α-cristobalite SiO2(101) with 4.9 single silanols per nm², band of the antisymmetric C-H stretch of CH3 bonded to N (the higher in wavenumber of 2 such; 5 modes per cell) at the reacting site after the step O-H* + Mo(NMe2)4 → O-Mo(NMe2)3* + HNMe2, 1.6 nm² cell by r2SCAN+rVV10 (remark: not checked against measurements; the product may have lower forms) => infrared intensity (per cell, field normal to the surface) 5.6 km/mol
amorphous InGaZnO4 with 6.9 OH per nm², band of the torsion of OH bonded to Ga (one mode per cell) at the reacting site before the step O-H* + WF6 → O-WF5* + HF, 1.2 nm² cell by r2SCAN+rVV10 (remark: not checked against measurements; one small patch, and a learned potential made the glass) => infrared intensity (per cell, field normal to the surface) 17 km/mol
β-Si3N4(0001) with 6.0 NH2 and 6.0 NH per nm², band of the antisymmetric C-H stretch of CH3 bonded to N (the lower in wavenumber of 2 such; 2 modes per cell) at the reacting site before the step N-Hf(NH2)(NEtMe)2* + NH3 → N-Hf(NH2)2(NEtMe)* + HNEtMe (earlier: Hf(NEtMe)4 binds at N-H and loses NEtMe as HNEtMe, then NH3 replaces the grafted group's NEtMe with NH2, releasing HNEtMe), 1.5 nm² cell by PBEsol (remark: not checked against measurements) => infrared intensity (per cell, field normal to the surface) 36 km/mol
otherwise hydrogen-terminated Si(110) surface, band of the rock of CH3 bonded to Si (mixed with the wag of SiH2 bonded to C and Ge; 2 modes per cell) at the reacting site after the step SiH3CH3(g) → SiH2CH3* + H* (at two bonded surface atoms (bare Ge and bare Ge)), 1.3 nm² cell by PBEsol (remark: not checked against measurements; the product may have lower forms; rough, from few k-points) => infrared intensity (per cell, summed over both in-plane directions) 160 km/mol